- a-SiO$_2$ surface with OH coverage of 4.1 nm⁻², etch step (*O)SiCl3 + HCl(g) + H2O(g) → *OH + H2O(g) + SiCl4(g) (HCl breaking the last Si-O back bond, with H2O as the proton's relay; once the site has reacted with 2 HCl), Si site with initial bond lengths Si-O 1.61 Å and Si-Cl 2.01, 2.03, 2.04 Å, breaking the 1.61 Å bond, 1.45 nm² cell: transition-state theory on HSE06-D3(BJ)//r2SCAN+rVV10 (remark: r2SCAN+rVV10 missed its lab check on barriers; a proton is already shared or passed in the adsorbed state; one patch of a glass that a learned potential made; one site of one small amorphous model; the products lie above the transition state; the surface is metastable, as it has a lower form) log base 10 of the per-second reaction rate constant of the adsorbed species at 25 °C -11.2, log base 10 of the per-second reaction rate constant of the adsorbed species at 250 °C -1.2, log base 10 of the per-second reaction rate constant of the adsorbed species at 600 °C 4.1
- zincblende AlP, oxygen in an interstitial position (O$_{\mathrm{i}}$), neutral defects, 1 × 10²⁰ cm⁻³, 300 K, RTA: r2SCAN + T-matrix and Boltzmann transport (remark: this method missed its lab check; may not be converged in the phonon mesh; rough, as an atom is too loosely held to be harmonic; its structure depends on the supercell's size) frequency below which phonons contribute 50% of κ$_L$ 3.2 THz, phonon mean free path at 50% cumulative thermal conductivity 130 nm